Calculated properties

monoclinic SrY₂F₈ in C2/m, #12; r²SCAN+rVV10; density: 4.85 g/cm³; energy above competing phases: 26 meV/atom; cohesive energy: 6.07 eV/atom
Ba2Sc2Te5 in C2/m; DFT (r2SCAN); density: 5.33 g/cm³; energy above competing phases: 80 meV/atom; cohesive energy: 4.29 eV/atom
orthorhombic ZnGaSnSb₃ in P222₁, #17; r²SCAN+rVV10; density: 5.68 g/cm³; energy above competing phases: 2 meV/atom; cohesive energy: 2.88 eV/atom
orthorhombic SrCa₄Si₂ in Pnma, #62; DFT (r2SCAN); density: 2.30 g/cm³; energy above competing phases: 136 meV/atom; cohesive energy: 3.11 eV/atom; states at Fermi level: 0.18 per eV per atom